DFT results

BaV2O6 (C2/m) by r2SCAN shifted to the HSE06 gap -> refractive index at long wavelengths 2.17, electronic permittivity 4.72, refractive index at 589 nm 2.26, birefringence at long wavelengths 0.124, birefringence at 589 nm 0.139, Abbe number 18
K2O12P4Zn (Cc) by r2SCAN shifted to the HSE06 gap -> refractive index at long wavelengths 1.56, electronic permittivity 2.45, refractive index at 589 nm 1.57, birefringence at long wavelengths 0.014, birefringence at 589 nm 0.015, Abbe number 82
PuMg2H7 (P41212) by r2SCAN shifted to the HSE06 gap -> refractive index at long wavelengths 2.39, electronic permittivity 5.73, refractive index at 589 nm 2.87, birefringence at long wavelengths 0.034, birefringence at 589 nm 0.013, onset of direct absorption at 1 per μm 2.25 eV
C16H20Cl2N4O4 (C2) by r2SCAN+rVV10 shifted to the HSE06 gap -> refractive index at long wavelengths 1.76, electronic permittivity 3.09, refractive index at 589 nm 1.80, birefringence at long wavelengths 0.349, birefringence at 589 nm 0.405, Abbe number 22
K4Er3ScO8 (R-3m) by r2SCAN shifted to the HSE06 gap -> refractive index at long wavelengths 1.81, electronic permittivity 3.28, refractive index at 589 nm 1.84, birefringence at long wavelengths 0.071, birefringence at 589 nm 0.076, Abbe number 43
K8Sb2Te (Immm) by r2SCAN+rVV10 shifted to the HSE06 gap -> refractive index at long wavelengths 2.36, electronic permittivity 5.55, refractive index at 589 nm 2.87, birefringence at long wavelengths 0.039, birefringence at 589 nm 0.215, onset of direct absorption at 1 per μm 1.41 eV
GdCu2ScO4 (P-3m1) by r2SCAN shifted to the HSE06 gap -> refractive index at long wavelengths 2.15, electronic permittivity 4.63, refractive index at 589 nm 2.25, birefringence at long wavelengths 0.141, birefringence at 589 nm 0.181, Abbe number 15
CaCN2 (P21/c) by r2SCAN shifted to the HSE06 gap -> refractive index at long wavelengths 1.85, electronic permittivity 3.41, refractive index at 589 nm 1.88, birefringence at long wavelengths 0.315, birefringence at 589 nm 0.341, Abbe number 33
Br3CuGaI (P1) by r2SCAN+rVV10 shifted to the HSE06 gap -> refractive index at long wavelengths 2.00, electronic permittivity 4.02, refractive index at 589 nm 2.08, birefringence at long wavelengths 0.065, birefringence at 589 nm 0.082, Abbe number 18
Ba2RhTaO6 (Fm-3m) by r2SCAN shifted to the HSE06 gap -> refractive index at long wavelengths 2.26, electronic permittivity 5.11, refractive index at 589 nm 2.33, Abbe number 24, onset of direct absorption at 1 per μm 3.43 eV, calculated onset above band gap 0.38 eV
Co5MgNiO12 (P1) by r2SCAN+U+rVV10 shifted to the HSE06 gap -> refractive index at long wavelengths 2.68, electronic permittivity 7.17, refractive index at 589 nm 3.01, birefringence at long wavelengths 0.551, birefringence at 589 nm 0.730, onset of direct absorption at 1 per μm 2.55 eV
KTlHfF6 (P-31c) by r2SCAN shifted to the HSE06 gap -> refractive index at long wavelengths 1.52, electronic permittivity 2.32, refractive index at 589 nm 1.54, birefringence at long wavelengths 0.009, birefringence at 589 nm 0.008, Abbe number 48
Cl6Cs2PbSr (Fm-3m) by r2SCAN+rVV10 shifted to the HSE06 gap -> refractive index at long wavelengths 1.72, electronic permittivity 2.94, refractive index at 589 nm 1.75, Abbe number 31, onset of direct absorption at 1 per μm 5.28 eV, calculated onset above band gap 0.01 eV
C30H44S4 (P-1) by r2SCAN+rVV10 shifted to the HSE06 gap -> refractive index at long wavelengths 1.79, electronic permittivity 3.21, refractive index at 589 nm 1.86, birefringence at long wavelengths 0.302, birefringence at 589 nm 0.395, Abbe number 14
Ag2MgZr2F14 (C2/m) by r2SCAN shifted to the HSE06 gap -> refractive index at long wavelengths 1.68, electronic permittivity 2.81, refractive index at 589 nm 1.78, birefringence at long wavelengths 0.395, birefringence at 589 nm 0.580, Abbe number 6.3
Rb3HoSc2Te6 (C2/m) by r2SCAN+rVV10 shifted to the HSE06 gap -> refractive index at long wavelengths 2.55, electronic permittivity 6.51, refractive index at 589 nm 2.94, birefringence at long wavelengths 0.198, birefringence at 589 nm 0.429, onset of direct absorption at 1 per μm 2.41 eV
C16H28N2O16S2 (P-1) by r2SCAN+rVV10 shifted to the HSE06 gap -> refractive index at long wavelengths 1.68, electronic permittivity 2.83, refractive index at 589 nm 1.72, birefringence at long wavelengths 0.273, birefringence at 589 nm 0.312, Abbe number 25
potassium borohydride (P42/nmc) by r2SCAN shifted to the HSE06 gap -> refractive index at long wavelengths 1.51, electronic permittivity 2.29, refractive index at 589 nm 1.53, birefringence at long wavelengths 0.003, birefringence at 589 nm 0.003, Abbe number 50; vs observed: KBH4 (Fm-3m): refractive index = 1.494
sulfur (Cc) by r2SCAN+rVV10 shifted to the HSE06 gap -> refractive index at long wavelengths 2.14, electronic permittivity 4.58, refractive index at 589 nm 2.28, birefringence at long wavelengths 0.317, birefringence at 589 nm 0.409, Abbe number 10; vs observed: S (Fddd): refractive index = 2.038 (native sulphur); S (sulphur, Fddd): size of the birefringence = 0.287 (at 589 nm, gamma minus alpha)
Cs4SrPb3F12 (Im-3m) by r2SCAN shifted to the HSE06 gap -> refractive index at long wavelengths 1.63, electronic permittivity 2.67, refractive index at 589 nm 1.66, Abbe number 32, onset of direct absorption at 1 per μm 4.60 eV, calculated onset above band gap 0.01 eV
AsCl5Fr2 (I4mm) by r2SCAN+rVV10 shifted to the HSE06 gap -> refractive index at long wavelengths 1.82, electronic permittivity 3.31, refractive index at 589 nm 1.87, birefringence at long wavelengths 0.144, birefringence at 589 nm 0.174, Abbe number 23
MgMnV2O6 (Cm) by r2SCAN+U shifted to the HSE06 gap -> refractive index at long wavelengths 1.88, electronic permittivity 3.53, refractive index at 589 nm 1.94, birefringence at long wavelengths 0.242, birefringence at 589 nm 0.272, Abbe number 21
C2H4N6O (Pnn2) by r2SCAN+rVV10 shifted to the HSE06 gap -> refractive index at long wavelengths 1.69, electronic permittivity 2.85, refractive index at 589 nm 1.71, birefringence at long wavelengths 0.127, birefringence at 589 nm 0.137, Abbe number 38
La2O5Zn2 (Pnma) by r2SCAN shifted to the HSE06 gap -> refractive index at long wavelengths 2.02, electronic permittivity 4.07, refractive index at 589 nm 2.06, birefringence at long wavelengths 0.033, birefringence at 589 nm 0.036, Abbe number 36
Li2C6H4O8S2·2H2O (P-1) by r2SCAN+rVV10 shifted to the HSE06 gap -> refractive index at long wavelengths 1.70, electronic permittivity 2.88, refractive index at 589 nm 1.73, birefringence at long wavelengths 0.244, birefringence at 589 nm 0.277, Abbe number 25
FeO6RaRu (P312) by r2SCAN+U shifted to the HSE06 gap -> refractive index at long wavelengths 2.54, electronic permittivity 6.43, refractive index at 589 nm 2.94, birefringence at long wavelengths 0.319, birefringence at 589 nm 0.580, onset of direct absorption at 1 per μm 1.92 eV
Ca2ClI3 (C2/m) by r2SCAN+rVV10 shifted to the HSE06 gap -> refractive index at long wavelengths 1.86, electronic permittivity 3.45, refractive index at 589 nm 1.90, birefringence at long wavelengths 0.018, birefringence at 589 nm 0.021, Abbe number 27
Cu2Se5Sr2Th (C2/m) by r2SCAN+rVV10 shifted to the HSE06 gap -> refractive index at long wavelengths 2.67, electronic permittivity 7.12, refractive index at 589 nm 2.90, birefringence at long wavelengths 0.135, birefringence at 589 nm 0.144, onset of direct absorption at 1 per μm 1.53 eV
potassium strontium sulfate (R-3m) by r2SCAN shifted to the HSE06 gap -> refractive index at long wavelengths 1.60, electronic permittivity 2.57, refractive index at 589 nm 1.61, birefringence at long wavelengths 0.001, birefringence at 589 nm 0.001, Abbe number 86; vs observed: refractive index = 1.569 (kalistrontite, at 589 nm)
LaTe3Y (Cmcm) by r2SCAN+rVV10 shifted to the HSE06 gap -> refractive index at long wavelengths 3.02, electronic permittivity 9.13, refractive index at 589 nm 3.45, birefringence at long wavelengths 0.093, birefringence at 589 nm 0.128, onset of direct absorption at 1 per μm 1.53 eV
AlF8HgLi2 (Cmmm) by r2SCAN shifted to the HSE06 gap -> refractive index at long wavelengths 2.07, electronic permittivity 4.30, birefringence at long wavelengths 1.058, birefringence at 589 nm 0.783, onset of direct absorption at 1 per μm 1.91 eV, calculated onset above band gap 0.04 eV
AcNaPo2 (R-3m) by r2SCAN shifted to the HSE06 gap+SOC -> refractive index at long wavelengths 2.82, electronic permittivity 7.98, refractive index at 589 nm 3.80, birefringence at long wavelengths 0.158, birefringence at 589 nm 0.844, onset of direct absorption at 1 per μm 1.71 eV